Computed values

At the HSE06 hybrid DFT level, an O(i) center in hexagonal La2O3 (charge -1, spin 1/2, about C2h symmetry, nucleus: La with 7 O at 2.27 to 2.80 Å, 4.89 Å from the atom with the most spin, mean of 4 alike) (remark: this charge is never the stable one; the isotropic part lacks core polarization) shows a principal ¹³⁹La hyperfine value (smallest in size) of 1.80 MHz, a principal ¹³⁹La hyperfine value (middle in size) of 1.83 MHz and a principal ¹³⁹La hyperfine value (largest in size) of 3.58 MHz.